With DFT-r2SCAN, we obtain for C solute at the Σ5(210)[001] STGB in bcc Nb (one solute atom per 0.98 nm²) (remark: not checked against measurements) a solute energy at the most stable free-surface site on either side of the fracture, relative to interstitial solution in bulk Nb (negative = segregates) of -0.25 eV.